Calculated properties

crystal & space group & functional & result \\
\hline
La₃Pd₄Zn₂ & C2/m, no. 12 & DFT (r2SCAN) & per-atom electron population of the occupied La(5d) states 2.2; centroid of the occupied La 5d PDOS (E_F = 0) -2.22 eV; per-atom electron population of the occupied La(4f) states 0.2; centroid of the occupied La 4f PDOS (E_F = 0) -2.24 eV; per-atom electron population of the occupied Pd(4d) states 9.3; centroid of the occupied Pd 4d PDOS (E_F = 0) -3.35 eV \\
Sr2PtAlO6 & P-1 & DFT (r2SCAN) & per-atom electron population of the occupied Pt(5d) states 7.3; centroid of the occupied Pt 5d PDOS (E_F = 0) -4.81 eV; per-atom electron population of the occupied Al(3p) states 0.6; centroid of the occupied Al 3p PDOS (E_F = 0) -5.04 eV; per-atom electron population of the occupied O(2p) states 5.1; centroid of the occupied O 2p PDOS (E_F = 0) -2.95 eV \\
CaScGaS₄ & Imma, no. 74 & DFT (r2SCAN) & per-atom electron population of the occupied Sc(3d) states 1.6; per-atom electron population of the occupied Ga(4s) states 0.9; Ga 4s-band center vs. VBM (occupied states) -7.73 eV; per-atom electron population of the occupied Ga(4p) states 1.6; per-atom electron population of the occupied S(3p) states 4.9; S 3p-band center vs. VBM (occupied states) -2.11 eV \\
K₂PbHfTe₄ & P2/m, no. 10 & r²SCAN+rVV10 & per-atom electron population of the occupied K(3p) states 6.0; K 3p-band center vs. VBM (occupied states) -14.43 eV; per-atom electron population of the occupied Pb(6s) states 1.9; Pb 6s-band center vs. VBM (occupied states) -7.41 eV; per-atom electron population of the occupied Pb(6p) states 1.8; per-atom electron population of the occupied Hf(5d) states 2.6 \\